Computed values

Calculations on a hafnium-on-aluminum substitution (Hf_Al) in AlN with DD-RSH-CAM (remark: a charge may not be stable; a lower state may be missing; a further charge may be stable; this method missed its lab check) yield a lowest charge state that is stable of -2 e.

Calculations on the reaction [C5H7O2]* + Ru(tmm)(CO)3 → [C5H7O2]Ru(tmm)(CO)2* + CO (Ru(tmm)(CO)3 = tricarbonyl(trimethylenemethane)ruthenium) at a full inhibitor layer of acetylacetone (enol) (bound by Hacac → C5H7O2* + ½ H2; 2.7 per nm²) on clean W(110) surface (at a gas pressure of 10 Pa, in a 1.48 nm² simulation cell) with transition-state theory on r2SCAN+rVV10 (remark: not checked against measurements; a higher saddle may lie on the way; from a constrained structure, not a true saddle; the top may be a constrained point on the way into the layer; with estimated vibrations) yield a common logarithm of the net per-site reaction rate in s⁻¹ at 150 °C, competition from other reactions ignored of -27.3, a common logarithm of the net per-site reaction rate in s⁻¹ at 250 °C, competition from other reactions ignored of -22.9 and a common logarithm of the net per-site reaction rate in s⁻¹ at 350 °C, competition from other reactions ignored of -20.1.